DFT results

At the r2SCAN molecular dynamics level, one impact of a neutral 15 eV Ar atom on chlorinated m-HfO2(-111) with 2.3 on-top Cl and 6.9 bridge-site Cl per nm² (incident along the normal, aimed at a point 0.1 Å from the highest Hf atom, on a line that passes 0.10 Å from Hf at the top and 1.27 Å from O 1.5 Å below the top, slab at 0 K, depths below the host's highest atom, negative above it) (remark: one trajectory, not a mean) shows a potential energy change ΔV at 1.3 fs along the trajectory of -0.03 eV, a potential energy change ΔV at 8.9 fs along the trajectory of 0.03 eV, a potential energy change ΔV at 16.6 fs along the trajectory of 0.56 eV, a potential energy change ΔV at 24.3 fs along the trajectory of 2.35 eV, a potential energy change ΔV at 34.3 fs along the trajectory of 5.69 eV and a potential energy change ΔV at 44.2 fs along the trajectory of 10.37 eV.
At the r2SCAN molecular dynamics level, one impact of a neutral 50 eV Ar atom on a-SiO2 surface at a free OH coverage of 1.4 per nm² (incident at 55° from the normal, on a line that passes 1.36 Å from O 3.6 Å below the top and 1.60 Å from O 4.2 Å below the top, slab at 0 K, depths below the host's highest atom, negative above it) (remark: the total energy wasn't well conserved; one trajectory, not a mean; a learned potential made the glass) shows a potential energy change ΔV at 0.8 fs along the trajectory of -0.02 eV, a potential energy change ΔV at 5 fs along the trajectory of 0.04 eV, a potential energy change ΔV at 9.2 fs along the trajectory of 0.21 eV, a potential energy change ΔV at 13.4 fs along the trajectory of 0.41 eV, a potential energy change ΔV at 17.6 fs along the trajectory of 0.42 eV and a potential energy change ΔV at 21.8 fs along the trajectory of 0.34 eV.
According to r2SCAN molecular dynamics, one impact of a neutral 35 eV Ar atom on NH2- and NH-terminated a-Si3N4 (rearranged structure) (incident at 90° to the surface plane, undeflected path 1.12 Å from N and 0.41 Å from Si, respectively 4.2 and 5.2 Å beneath the highest host atom, depth positive below that atom, target temperature 0 K) (remark: one trajectory, not a mean; a learned potential made the glass) has a potential energy change ΔV at 31.5 fs along the trajectory of 6.83 eV, a potential energy change ΔV at 37.6 fs along the trajectory of 11.19 eV, a potential energy change ΔV at 43.1 fs along the trajectory of 14.51 eV, a potential energy change ΔV at 71.3 fs along the trajectory of 19.71 eV, a potential energy change ΔV at 126.8 fs along the trajectory of 15.03 eV and a potential energy change ΔV at 190.9 fs along the trajectory of 12.17 eV.
According to r2SCAN molecular dynamics, one impact of a neutral 25 eV Ar atom on H-terminated Si(111) with 7.8 H per nm² replaced by F (impinging along the normal, aimed 0.1 Å from the highest Si, with the line 0.10 Å from an F atom 1.6 Å over the top and 0.10 Å from an Si atom in the top level, surface at 0 K, depths below the host's highest atom (above it negative)) (remark: one trajectory, not a mean) has a potential energy change ΔV at 91.9 fs along the trajectory of 14.93 eV, a potential energy change ΔV at 132.7 fs along the trajectory of 15.16 eV, a potential energy change ΔV at 174.7 fs along the trajectory of 12.20 eV, a potential energy change ΔV at 216.7 fs along the trajectory of 12.13 eV, a potential energy change ΔV at 258.7 fs along the trajectory of 11.36 eV and a potential energy change ΔV at 300.7 fs along the trajectory of 11.04 eV.